Computed values

Compound, Case, Functional, Remark, Result
gaseous TiCpMe, name: (cyclopentadienyl)(methyl)titanium, binary-encounter-Bethe (BEB) theory on G0W0 levels//ωB97X-D3(BJ), not checked against measurements, ionization rate constant Kiz for Maxwellian electrons at Te = 2 eV 1.3e-15 m³/s; ionization rate constant Kiz for Maxwellian electrons at Te = 3 eV 7.3e-15 m³/s; ionization rate constant Kiz for Maxwellian electrons at Te = 5 eV 3.6e-14 m³/s; ionization rate constant Kiz for Maxwellian electrons at Te = 10 eV 1.6e-13 m³/s
the gas-phase dissociative electron attachment e⁻ + LaEt2(OH) → LaEt2 + OH⁻, -, CCSD(T)//ωB97X-D3(BJ), not checked against measurements, reaction threshold energy from thermochemistry at 0 K 3.60 eV
hydrogen-terminated germanium (110) with one Ge-H bond per top-layer atom, "etch step (*Ge)(*GeH)Ge(OH)2 + H2O(g) + H2O(g) → (*GeH)Ge(OH)3 + *GeH + H2O(g) (H2O breaking the Ge-Ge back bond, with a second H2O as the proton's relay; once the site has reacted with 1 H2O), computational cell spanning 1.36 nm² in the surface plane", HSE06-D3(BJ)//r²SCAN+rVV10, not checked against measurements, energy of co-adsorption of both molecules prior to reaction (exothermic negative) -0.96 eV; overall reaction energy (isolated reactants to isolated products) -0.28 eV; relative energy of the adsorbed product state (separated reactants = 0) -0.51 eV; desorption energy E_des of the volatile product 0.23 eV
first transition state in the aqueous cleavage of the Si-O bond of Si(OH)2-O in the ring Si(OH)2O(SiH2O) (a cluster model of strained SiO2) by HF with H3PO4, "3 further explicit waters, etchant at 1 mol/L, its parts already together, associative path; at this point: Si-F forms and H transfer", B3LYP-D4/C-PCM, -, internuclear distance of the scissile Si–O bond to the leaving group 1.710 Å; imaginary frequency magnitude 184 cm⁻¹; forming Si–F bond distance 2.237 Å; angle between the forming bond and the leaving-group bond 82 °
stepped Cu(100) surface with a single Ta adatom at a close-packed step, -, r²SCAN+rVV10, "this method missed its lab check on metal adatoms; the adatom is metastable, as it's lower once it enters or rearranges the surface; functionals disagree on its spin", "adatom adsorption energy at the lower step edge, referenced to the isolated atom (negative if bound) -5.435 eV"
bixbyite In2O3, "vacant In site next to In-site Ti, 6-fold O-coordinated In site (mean distance 2.18 Å) and 6-fold O-coordinated In site (mean distance 2.19 Å), total magnetic moment 2 μB for q = +2 and 1 μB for q = +1", DFT-HSE06, the same atoms are lower as another defect, (+2/+1) CTL above the VBM 0.54 eV; (+2/+1) CTL below the CBM 2.06 eV
ferroelectric orthorhombic HfO2, "O-site F next to O-site F, charge -1, spin 1/2, on the O site with 3 Hf at a mean 2.10 Å and the O site with 4 Hf at a mean 2.18 Å, about C1 symmetry, nucleus: Hf with 6 O at 2.07 to 2.42 Å, with the most spin", PBEsol on HSE06 geometries, this charge is never the stable one; the electron may be partly the host's own, Voronoi spin population of the atom 0.182 electrons
amorphous gallium zinc oxide with an atomic Ga:Zn ratio of 1:2, "O atom (bonded to 4 Zn at 1.87 to 2.11 Å), quenched structure 4, no defects", HSE06 on r²SCAN geometries, such values missed their lab check; a learned potential made the glass, C_Q(¹⁷O) 2.71 MHz